DFT results

At the hybrid DFT (HSE06) level, a complex of In incorporated on the Ga sublattice and Mn incorporated on the Ga sublattice in wurtzite gallium mononitride (space group No. 186) (charge -1, spin 5/2, about Cs symmetry, nucleus: Ga with 4 N at 1.90 to 1.96 Å, 3.18 Å from the atom with the most spin, mean of 2 alike) (remark: the isotropic part lacks core polarization) shows a gallium-69 hyperfine parameter along the principal axis of weakest coupling of 7.31 MHz, an intermediate-magnitude principal value of the ⁶⁹Ga hyperfine tensor of 8.16 MHz and a gallium-69 hyperfine parameter along the principal axis of strongest coupling of 9.36 MHz.
At the hybrid DFT (HSE06) level, a complex of Ca incorporated on the Ga sublattice and Zr incorporated on the Ga sublattice in monoclinic gallium sesquioxide (charge +1, spin 1/2, on the Ga site with 6 O at a mean 2.00 Å and the Ga site with 6 O at a mean 2.00 Å, about C1 symmetry, nucleus: Ga with 6 O at 1.93 to 2.07 Å, 2.07 Å from the atom with the most spin) (remark: the isotropic part lacks core polarization) shows a gallium-69 hyperfine parameter along the principal axis of weakest coupling of -42.8 MHz, an intermediate-magnitude principal value of the ⁶⁹Ga hyperfine tensor of -43.8 MHz and a gallium-69 hyperfine parameter along the principal axis of strongest coupling of -45.1 MHz.